Simulation summary

KPbIrH6 (space group P3m1), neutral Pb vacancy, 72-atom cell, from the pure elements
functional: DFT (PBEsol)
ΔE_f: 1.88 eV

Hf2Zr2N3 (space group P-1, triclinic), neutral nitrogen monovacancy (V_N) (next to 3 Hf and 3 Zr), relative to the pure elements, supercell of 28 atoms
functional: r2SCAN+SOC
remark: doubtful: it includes the strain energy of another functional's geometry
ΔE_f: 3.82 eV

Hf5ZrN5 (space group C2/m, monoclinic), neutral hafnium monovacancy (V_Hf) (site 1 of 3), relative to the pure elements, supercell of 44 atoms
functional: r2SCAN meta-GGA
ΔE_f: 2.19 eV

Au3Ag7Al (space group P3, trigonal), neutral silver monovacancy (V_Ag) (next to 9 Ag and 3 Au), relative to the pure elements, supercell of 33 atoms
functional: r2SCAN+D3(BJ)-ATM
ΔE_f: 0.69 eV

Mg2Pd3Sb (space group P-3m1, trigonal), neutral magnesium-on-antimony antisite defect (Mg_Sb), relative to the pure elements, supercell of 36 atoms
functional: DFT (PBEsol)
ΔE_f: -0.34 eV

Nb5SiAs2 (space group C2/c, monoclinic), neutral hydrogen in an interstitial position (H_i), relative to the pure elements, supercell of 32 atoms
functional: r2SCAN meta-GGA
ΔE_f: 0.14 eV

Ti9ZnIn2 (space group P4/mmm, tetragonal), neutral zinc-on-indium antisite defect (Zn_In), relative to the pure elements, supercell of 24 atoms
functional: DFT (PBEsol)
ΔE_f: 0.22 eV

La4IrPdTe2 (space group P2/m, monoclinic), neutral carbon in an interstitial position (C_i), relative to the pure elements, supercell of 32 atoms
functional: HSE06 hybrid DFT
remark: doubtful: it includes the strain energy of another functional's geometry
ΔE_f: 1.61 eV

Pd6AuAg (space group P4/mmm, tetragonal), neutral silver-on-gold antisite defect (Ag_Au), relative to the pure elements, supercell of 32 atoms
functional: DFT (PBEsol)
ΔE_f: 0.12 eV

ordered CdS0.5Se0.5 (space group Cm, monoclinic), neutral lithium in an interstitial position (Li_i), relative to the pure elements, supercell of 32 atoms
functional: HSE06 hybrid DFT
remark: doubtful: it includes the strain energy of another functional's geometry
ΔE_f: 0.09 eV

Ca5TaN4F2 (space group Amm2), neutral Ca vacancy (4-fold site), 36-atom cell, from the pure elements
functional: r2SCAN+SOC
remark: doubtful: it includes the strain energy of another functional's geometry
ΔE_f: 0.75 eV

ordered Hf0.6Zr0.4S1.2Te0.8 (space group P1, triclinic), neutral tellurium monovacancy (V_Te) (site 3 of 4), relative to the pure elements, supercell of 30 atoms
functional: rVV10
remark: doubtful: it relaxed to a cell whose proportions differ from the given one's by over 8%
ΔE_f: 2.51 eV